Computed values

Within ωB97M-V/SMD//B3LYP-D4, the intermediate in the aqueous cleavage of the Ge-F bond of Ge(OH)3-F by OH⁻ (3 further explicit waters, etchant at 1 mol/L, associative path; at this point: adduct) is found to have a Ge-F Wiberg bond order (bond to the leaving group) of 0.45, an intrinsic atomic orbital charge on the central Ge of 1.75 e and an intrinsic atomic orbital charge on the leaving F of -0.67 e. the second transition state in the aqueous cleavage of the Ge-F bond of Ge(OH)3-F by H2O2 (keeping its O-O bond) (3 further explicit waters, etchant at 1 mol/L, associative path; at this point: H transfer) was studied in ωB97M-V/SMD//B3LYP-D4, where its Ge-F Wiberg bond order (bond to the leaving group) equals 0.53, its intrinsic atomic orbital charge on the central Ge equals 1.77 e and its intrinsic atomic orbital charge on the leaving F equals -0.63 e. Within ωB97M-V/SMD//B3LYP-D4, the second transition state in the aqueous cleavage of the Ge-F bond of [GeF4-F]⁻ by water (3 further explicit waters, in pure water, associative path; at this point: H transfer) is found to have a Ge-F Wiberg bond order (bond to the leaving group) of 0.48, an intrinsic atomic orbital charge on the central Ge of 1.87 e and an intrinsic atomic orbital charge on the leaving F of -0.61 e.